| Compound | Symmetry | Case | Functional | Remark | Result |
|---|---|---|---|---|---|
| GeC | P63/mmc | under uniaxial strain of -2.4% in the [0001] direction | LDA | - | volume 15 Å³ per atom |
| Cs2GeI4 | I4/mmm | - | r2SCAN | - | elastic constant C13 5.60 GPa; elastic constant C33 26.58 GPa; elastic constant C44 2.71 GPa; Poisson's ratio (Hill average) 0.304 |
| La3Cu3Bi4 | I-43d | +2% uniaxial strain along [110] | r2SCAN | - | theoretical band gap 0.4 eV |
| PbSnCr6 | Pm-3 | - | r2SCAN | - | density 9.613 g/cm³; lattice constant a 4.794 Å; mean distance from the Cr site to its 14 nearest neighbours 2.787 Å |
| V2NbO6 | P42/mnm | using the NbMo2O6 cell parameters | r2SCAN | - | mean distance to the nearest neighbour 1.958 Å; mean distance from the V site to its 6 nearest neighbours 2.016 Å |
| Ga2Nb6C | I4/mmm | - | PET-OMat-S (machine-learned potential) | - | lowest optical phonon at the zone centre (negative if imaginary) 31.95 cm⁻¹ |
| W4S2Te3Se3 | Pm | - | HSE06 | - | theoretical band gap 1.2 eV |
| AuMnSe4 | P2/m | up-up-down magnetic order | r2SCAN | - | net magnetic moment 0.2 μB per atom |
| In6GaAlN6As2 | Cm | - | SG4 | doubtful: it includes the strain energy of another functional's geometry | formation energy 0.0 eV per atom |
| MgSiO3 | P21/c | +3% biaxial strain in the (100) plane, other dimensions held | PBEsol | - | energy relative to the unstrained cell 10.29 meV/atom; mean in-plane stress, positive in tension 4.489 GPa |
| Ga4InAlCu2La2 | Pmm2 | - | HSE06 | - | lowest optical phonon at the zone centre (negative if imaginary) 65.27 cm⁻¹ |
| palmierite-type Nb2Ba3O8 | - | (0001) in-plane biaxial strain of -0.5% | HSE06 | - | theoretical smallest direct gap 6.263 eV |
| H4MnAs3NS6 | R3 | (0001) in-plane biaxial strain of +1.5% | r2SCAN | doubtful | hole mass (harmonic mean over directions) 2.115 m_e |
| HfMoTa2Si4 | Pmmm | - | r2SCAN | - | formation energy -0.2 eV per atom |
| AlPtSr2 | R3m | - | HSE06 | doubtful: it includes the strain energy of another functional's geometry | formation energy -0.7 eV per atom |
| RuY2LiO6 | C2/m | - | PBEsol | - | formation energy -2.5 eV per atom |